Calculated properties

Within HSE06, a substitutional cadmium atom (Cd(Si)) in Si-I (charge +1, spin 3/2, about Td symmetry, nucleus: Si with 4 Si at 2.33 to 2.36 Å, 3.89 Å from the atom with the most spin, mean of 12 alike) (remark: the isotropic part lacks core polarization) is found to have an isotropic hyperfine constant a(²⁹Si) of 1.04 MHz and a silicon-29 dipolar hyperfine coupling constant (A∥ − A_iso)/2 of -1.21 MHz.